Calculated properties

DFT-r2SCAN run on AlSr₂Si (P2₁/m) finished: ⟨V_Bader⟩(Sr) = 22.7 Å³, ⟨V_Bader⟩(Al) = 33.0 Å³, ⟨V_Bader⟩(Si) = 43.9 Å³
DFT-r2SCAN run on Zn₃IrTi (P2₁/m) finished: ⟨V_Bader⟩(Ti) = 10.3 Å³, ⟨V_Bader⟩(Ir) = 21.7 Å³, ⟨V_Bader⟩(Zn) = 14.3 Å³
DFT-r2SCAN run on Zn₄RhSr (Pmma) finished: ⟨V_Bader⟩(Sr) = 20.3 Å³, ⟨V_Bader⟩(Rh) = 21.2 Å³, ⟨V_Bader⟩(Zn) = 18.6 Å³
DFT-r2SCAN run on Zn₄ScY₃ (R-3m) finished: ⟨V_Bader⟩(Y) = 17.2 Å³, ⟨V_Bader⟩(Sc) = 13.5 Å³, ⟨V_Bader⟩(Zn) = 27.0 Å³